Simulation summary

La2Zr2GeO9 (space group C2/m) by r²SCAN => E_f -3.3 eV/atom
CuAuBa2As2 (space group P-6m2), (11-20) facet, 4.4 Å thick by vdW-DF-C09 => conduction band minimum below the vacuum level 1.9 eV